Crystal; Symmetry; System; Method; Remark; Result
amorphous InGaZnO4 of low density (5.24 g/cm³); -; "O atom (bonded to 2 Ga and 1 Zn; 3.45 Å from the defect) at interstitial H (charge +1; as a hydroxyl; nearest metals Zn at 2.4 Å, Zn at 2.5 Å, In at 2.7 Å, Ga at 3.5 Å and In at 3.6 Å)"; LAK on r2SCAN geometries; "such values missed their lab check; a learned potential made the glass"; ¹⁷O quadrupole coupling C_Q (eQV_zz/h) -5.32 MHz
rutile SnO2; P42/mnm; zirconium-on-tin substitution (Zr(Sn)), neutral defects at 1e20 cm⁻³; HSE06 (partly with r2SCAN force constants) + T-matrix and Boltzmann transport; the same calculation in r2SCAN missed its lab check; "κ_lat perpendicular to c at 300 K 38.4 W m-1 K-1; κL ∥ c at 300 K 57.1 W m-1 K-1"
gaseous ZnO; -; name: zinc monoxide; ωB97M-V//ωB97X-D3(BJ); -; "oxygen 2p content of the orbital containing the added electron in the relaxed negative ion 93 %; residual weight of the relaxed anion's extra-electron orbital after projecting out the occupied free-atom shells 6 %; excess-electron orbital RMS radius (optimised anion) 1.1 Å"
rutile polymorph of TiO2; -; (001) film strained 25% of the way to the lattice of MoO2, space group I212121, the ideal rutile cell's axes a ≤ b; PBEsol on r2SCAN+rVV10 geometries; "this method missed its lab check; its symmetry isn't settled"; "optical dielectric constant ε_opt (E ∥ a) 7.04; b-axis optical permittivity 7.04; optical permittivity ε∞ along c 8.75"
CH3CHC on Al/Sc-terminated Al3Sc(111); -; -; RPBE//rev-vdW-DF2; the same calculation in rev-vdW-DF2 missed its lab check; formation energy with CH4(g) and H2(g) as reference states 3.53 eV
bare NiAl(110); -; "F atom (bonded to C; one of 6 alike) of intact adsorbed hexafluoroacetylacetone (enol), coverage 1.08 per nm²"; r2SCAN ΔSCF on r2SCAN+rVV10 geometries; its lab check passed, but had no case like this; F 1s binding energy (referenced to the Fermi level, calibrated to one measured line) 687.53 eV
the reaction Mo(N(CH3)2)3* → Mo(N(CH3)2)2* + N(CH3)2* on Mo/N-terminated β-Mo2N(001); -; -; RPBE//rev-vdW-DF2; the program warned about an electronic state; reaction barrier measured from the adsorbed reactant 0.87 eV
an O vacancy with added S near the interface of amorphous SiO2 on amorphous InGaZnO4 (model 2); -; 6.6 Å into the amorphous InGaZnO4 from interface 1; HSE; "one site in one model; a nearby site is lower; a lower state of another sort isn't counted; a lower structure may be missing; not checked against measurements"; "passivation reaction energy (negative if exothermic) exchanging atoms with orthorhombic S8 (Fermi level at mid-gap of amorphous InGaZnO4) -0.90 eV; passivation energy, H2S in and H2 out, exothermic < 0, Fermi level at amorphous InGaZnO4 mid-gap -0.47 eV"